Computed values

gas-phase reaction [Zn(Me-amd)2]2 → 2 Zn(Me-amd)2, Me-amd: N,N'-dimethylacetamidinato
functional: a collision-limit estimate on ωB97M(2)//PBE0-D3(BJ)
remark: not checked against measurements
log₁₀ of the upper-bound high-pressure-limit rate coefficient in s⁻¹ at 200 °C: 6.5
log₁₀ of the upper-bound high-pressure-limit rate coefficient in s⁻¹ at 300 °C: 9.1
log₁₀ of the upper-bound high-pressure-limit rate coefficient in s⁻¹ at 400 °C: 11.0

low-density amorphous InGaZnO4 (5.53 g/cm³), O atom (neighbours Zn at 1.91 Å (which has 4 O), Zn at 2.04 Å (4 O), In at 2.18 Å (6 O), In at 2.25 Å (5 O)), non-defective cell, melt-quench realization 1, spectrum broadened by 1 eV, photon energies calibrated using the experimental ZnO peak
functional: LAK with a full core hole on r²SCAN geometries
remark: not checked against measurements; a learned potential made the glass
O K-edge absorption intensity at the top of peak 1 of 6 (as a cross section): 0.83 Mb
σ_peak (O K-edge, 2nd of 6 peaks): 0.86 Mb
O K-edge absorption cross section at the 3rd of 6 peaks: 0.73 Mb
σ_peak (O K-edge, peak 4 of 6): 0.61 Mb
σ_peak (O K-edge, peak 5 of 6): 0.49 Mb
σ_peak (O K-edge, peak 6 of 6): 0.36 Mb

TiN(111), with a full layer of NH in the places of the next N, reaction N-TiCl3* + NH3 → N-TiCl2(NH2)* + HCl (co-reactant's ligand exchange; following N-H* + TiCl4 → N-TiCl3* + HCl; the grafted Ti is bonded to one N and two NH of the surface), 0.93 nm² slab cell
functional: transition-state theory on RPBE//r²SCAN+rVV10
remark: r2SCAN+rVV10 missed its lab check on barriers; a lower path may exist; the products lie above the transition state
log10 k (s⁻¹) for barrier crossing from the adsorbed state, 300 °C: 1.6
log10 k (s⁻¹) for barrier crossing from the adsorbed state, 400 °C: 3.3

hydroxylated α-quartz SiO2(0001) (9.7 geminal silanols/nm²), etch step (*O)Si(OH)3 + H2O(g) → *OH + Si(OH)4(g) (H2O breaking the last Si-O back bond; once the site has reacted with 1 H2O), periodic slab with a lateral area of 1.44 nm²
functional: rev-vdW-DF2//r²SCAN+rVV10
remark: not checked against measurements
initial-state adsorption energy Ead (negative for binding): -0.65 eV
E_rxn (non-interacting products minus non-interacting reactants): 1.03 eV
reaction energy E_rxn (separated reactants to separated products, best of the sites sampled): 0.77 eV
reaction energy before product desorption (relative to isolated reactants): -0.35 eV

one Au adatom on free-standing monolayer h-BN with a Stone-Wales defect, as adsorbed, bottom-side approach
functional: r²SCAN+rVV10
remark: the atom heals the defect
QTAIM charge of Au: -0.32 e
Hirshfeld magnetic moment of Au: 0.55 μ_B
N↑ − N↓: 1 μ_B
nearest-neighbour Au–B distance: 2.18 Å

wurtzite zinc oxide [P63mc], substitutional zirconium impurity at the zinc site, charge state +2
functional: r²SCAN
remark: such values missed their lab check
initial-state O 1s BE shift vs. the perfect crystal (avg. of 4 atoms, 2.0 Å from defect center): 1.54 eV
O 1s binding energy shift relative to defect-free bulk in the initial-state approximation (single atom 3.0 Å from the defect centre): 1.09 eV

germanium-I, vacancy paired with hydrogen at an interstitial site, at the experimental lattice parameters, charge state -3, C_3v symmetry
functional: HSE06
remark: the cell may be too small
H-Ge bond distance at the defect in the 64-site cell with one k-point: 1.545 Å

In2O3 (amorphous), metal with a share of the trapped electrons at an O vacancy holding one H (charge -1; with two electrons trapped on metals)
functional: HSE06 ΔSCF on r²SCAN geometries
remark: not checked against measurements; a learned potential made the glass; without the cell's charged background, about 0.2 eV higher per unit of positive charge; most sites may ionize in a larger cell; some sites include a lasting rearrangement of the glass; most sites are probably less stable than at charge +1
In 3d core-level shift (CLS) averaged over 5 In sites and referenced to the mean In binding energy in the defect-free film: -0.40 eV
In 3d binding energy minus its mean value in the defect-free film (minimum over 5 In sites): -0.68 eV
maximum ΔEB(In 3d) over 5 In-occupied sites, referenced to the mean for In in the defect-free film: -0.08 eV

HfCp(NMe2)3 adsorbed on a free sheet of graphene, intact molecule, surface coverage 0.77 nm^-2
functional: r²SCAN+rVV10
remark: not checked against measurements
ΔE_ads (negative means binding): -0.69 eV

gas-phase dissociation InMe2(dmae)⁻ (rearranged) → InMe2 + dmae⁻, dmae: 2-dimethylaminoethoxo
functional: ωB97M-V//ωB97X-D3(BJ)
remark: not checked against measurements; the ion is at best metastable; a dipole-bound anion wouldn't show in this basis
dissociation energy (T = 0 K): 2.19 eV

(0001) surface of ruthenium carrying 1.0 Br per nm² on the terrace, etch step *RuBr + *Br → RuBr2(g) (the Ru is an adatom, and takes Br from the terrace), lateral cell area of 1.01 nm²
functional: rev-vdW-DF2//r²SCAN+rVV10
remark: not checked against measurements; the open-shell product is less sure
E_des of the gaseous product: 5.54 eV

diamond cubic Si [Fd-3m], As on Si's site next to Pt on Si's site, charge -1, spin 1, about C3v symmetry, nucleus: Pt with 3 Si at 2.31 Å and 1 As at 2.42 Å, part of the defect and with the most spin
functional: PBEsol on HSE06 geometries
remark: transition-metal guests' couplings missed their lab check; the ground state is unsure; sensitive to the k-mesh; the orbital term is left out, and may be large
axial component (A∥ − A_iso)/2 of the ¹⁹⁵Pt hyperfine tensor: -78.6 MHz

gas-phase dissociative ionization e⁻ + RuMeCl → RuCl + CH3⁺ + 2 e⁻
functional: PBE0-D3(BJ)//ωB97X-D3(BJ)
remark: not checked against measurements; a ground state's spin is unsure
thermodynamic threshold energy at 0 K: 12.22 eV

hydrogen-assisted abstraction MoF6* + H* → MoF5* + HF* on Mo(110) precovered with 5.3 H per nm², simulation cell of 1.12 nm² in the surface plane
functional: harmonic transition-state theory on RPBE//rev-vdW-DF2
remark: only an estimate, as no saddle converged; may be too fast, as any rise to the separated fragments isn't counted; further bonds break past the saddle
log10(kf/s⁻¹) at 200 °C, per site at unit coverages: 4.4
log10(kf/s⁻¹) at 300 °C, per site at unit coverages: 5.9
log10(kf/s⁻¹) at 400 °C, per site at unit coverages: 7.0

dissociation of adsorbed TaCl5 into TaCl4* and Cl* on Si-terminated TaSi2(10-12)
functional: RPBE//rev-vdW-DF2
activation barrier relative to the adsorbed reactant: 0.24 eV
apparent activation energy relative to the gas-phase reactant: 0.18 eV

D022 vanadium trialuminide [I4/mmm]
functional: r²SCAN+rVV10//rev-vdW-DF2
ΔfH at T = 298 K within the harmonic approximation: -0.331 eV/atom

wurtzite AlN with Mg on 8.33% of the cation sites and Zr on 8.33% of the cation sites, (0001) film at +3% biaxial strain, one quasi-random Al40Mg4Zr4N48 cell, single domain
functional: r²SCAN+rVV10
remark: this method missed its lab check
effective thin-film piezoelectric coefficient d33,f (substrate-clamped, along the surface normal): 12.91 pm/V

CH2F2 adsorbed at the bare (-111) face of monoclinic ZrO2, intact molecule, surface coverage 0.75 nm^-2
functional: RPBE-D3//r²SCAN+rVV10
remark: not checked against measurements
ΔE_ads (negative means binding): -0.44 eV

gaseous AuMe2⁺, singlet, cation of: dimethylgold
functional: ωB97X-D3(BJ)
ZPE: 1.995 eV

gas-phase dissociative ionization e⁻ + ZrCl4(thf) → ZrCl3(thf)⁺ + Cl + 2 e⁻, thf: tetrahydrofuran
functional: r²SCAN-D4//ωB97X-D3(BJ)
remark: not checked against measurements
thermodynamic threshold energy at 0 K: 10.47 eV

gas-phase dissociative electron attachment e⁻ + ZrCpMe3 → ZrCpMe2⁻ + CH3
functional: ωB97M-V//ωB97X-D3(BJ)
remark: not checked against measurements; a ground state's spin is unsure
thermodynamic threshold energy at 0 K: 2.79 eV

4H-silicon carbide [P63mc], substitutional boron impurity at the carbon site paired with a missing carbon atom, global-minimum configuration found for each charge state
functional: DD-r²SCAN
remark: not checked against measurements
lowest principal value of the force dipole tensor at defect charge q = +1, Fermi level at the top of the valence band (positive when it dilates the crystal): 4.3 eV
middle eigenvalue of the elastic dipole tensor, charge state +1, EF at the valence band maximum (positive for lattice expansion): 5.6 eV
highest principal component of the elastic dipole tensor, P_max (charge state +1, Fermi level at the valence band maximum, positive for expansion of the host): 9.1 eV

V_O at the 180° (010) domain wall in orthorhombic Pca2_1 HfO2, reversal of the tetragonal pattern with no offset of the polar layers, giving a local Pbca motif, +2 charge state, defect at (0.25, 0.25, 0.25) referred to the nonpolar parent lattice, oxygen site with 4-fold coordination, wall coverage of one defect per 53 Å²
functional: PBEsol on r²SCAN+rVV10 geometries
remark: not checked against measurements; a lower form on the path isn't counted; uncorrected for its images' field, which can attract the wall
binding energy of the defect to the domain wall, positive for attraction: -0.003 eV

B in place of Ga paired with Sc in place of Ga at the 180° domain wall on (10-10) in wurtzite GaN, the zigzag inversion boundary IDB*, charge 0, defect at (0.333, 0.667, 0) and (-0.667, -0.333, 0) of the non-polar parent's cell, one defect per 99 Å² of wall, wall moving held flat
functional: PBEsol on r²SCAN+rVV10 geometries
remark: not checked against measurements
overall DW propagation barrier across the defect site (easier direction): 3.554 eV
overall DW propagation barrier across the defect site (harder direction): 3.554 eV
domain-wall motion barrier without the defect, for the same wall area: 3.305 eV

cubic aluminum arsenide, substitutional antimony impurity at the arsenic site, 1 × 10²⁰ neutral defects per cubic centimeter
functional: PBEsol (partly with r²SCAN force constants) + T-matrix and Boltzmann transport
remark: the same calculation in r2SCAN missed its lab check
mean phonon-defect scattering rate at 0.5 THz (force-constant perturbation only): 0.0016 ns⁻¹
mean phonon-defect scattering rate at 1 THz (force-constant perturbation only): 0.033 ns⁻¹
mean phonon-defect scattering rate at 1.5 THz (force-constant perturbation only): 0.30 ns⁻¹
mean phonon-defect scattering rate at 2 THz (force-constant perturbation only): 3.1 ns⁻¹
mean phonon-defect scattering rate at 3 THz (force-constant perturbation only): 17 ns⁻¹
mean phonon-defect scattering rate at 4 THz (force-constant perturbation only): 15 ns⁻¹

aluminum (Al) [Fm-3m], In on Al's site at the intrinsic stacking fault on (111)
functional: r²SCAN (VASP)
remark: not checked against measurements
E_seg at the site nearest the fault plane, negative for binding: -0.041 eV

dissociation of adsorbed CHNH into HCN* and H* on Al-terminated Al3Ti(110)
functional: optB88-vdW//rev-vdW-DF2
remark: not checked against measurements
reaction energy with each species adsorbed separately: -0.10 eV

amorphous oxide with a metal composition of In:Ga:Zn = 5:1:3, O atom (neighbours Ga at 1.82 Å (which has 4 O), Zn at 1.95 Å (5 O), Zn at 2.00 Å (4 O)), non-defective cell, melt-quench realization 4, spectrum broadened by 1 eV, photon energies calibrated using the experimental ZnO peak
functional: LAK with a full core hole on r²SCAN geometries
remark: such values missed their lab check; a learned potential made the glass
E_onset (O K-edge, σ = 0.25 Mb): 531.92 eV
O K-edge absorption centroid position in the 528–548 eV window: 538.57 eV
energy of the 1st of 3 peaks in the oxygen K-edge X-ray absorption spectrum: 534.2 eV
O K-edge XAS peak position (peak 2 of 3): 537.2 eV
position of the 3rd of 3 oxygen K-edge X-ray absorption peaks: 542.6 eV

H interstitial in amorphous In-Zn-O (In:Zn = 2:1), 168-atom supercell, sample 4, EF at the CBM, referenced to ½H2
functional: HSE06
remark: a learned potential made the glass; not checked against measurements
lowest defect formation energy over all sites, charge state +1: -1.66 eV
E_form at the most stable site (q = -1, hydride only for q = -1): 0.68 eV
formation energy of a hydroxyl with two nearby trapped electrons at the most stable site in charge state -1: 0.23 eV

substitutional N on an O site near the amorphous HfO2/amorphous InGaZn4O7 interface, depth in a-InGaZn4O7 = 2.7 Å, relative to interface 1
functional: HSE06
remark: one site in one model; a metastable level; the glass itself may hold the carrier; includes a wider rearrangement of the stack; this method missed its lab check
E(+2/+1) − EV, with EV of amorphous InGaZn4O7: 2.15 eV

a shorted capacitor of polar (Pca21) Hf0.5Zr0.5O2 (001) between Ta-ended TaN(111) electrodes, 6 cation planes thick, ordered alloy, rock-salt TaN strained to fit the film, abrupt single-domain model, polarization counted from cubic fluorite, at the interface that the polarization points away from
functional: r²SCAN+rVV10
remark: not checked against measurements; an electrode reconstructed
d_int (last cation plane of the film to first plane of the electrode): 2.84 Å
corrugation of the electrode plane nearest the film: 0.09 Å
Bader charge per unit area of the electrode half nearer the interface: 5.08 e/nm²
average Bader charge per O atom in the film's outermost O layer: -1.35 e
maximum height of the film's O atoms above its outermost cation plane: 1.57 Å

Si + Ar system (two neutral atoms in free space), lowest electronic state found, relative to the separated-atom limit
functional: scalar-relativistic PBE0
remark: not checked against measurements
interatomic potential at 0.45 Å: 864.6 eV
interatomic potential at 0.5 Å: 641.5 eV
interatomic potential at 0.6 Å: 379.3 eV
interatomic potential at 0.7 Å: 243.5 eV
interatomic potential at 0.8 Å: 166.5 eV
interatomic potential at 0.9 Å: 116.4 eV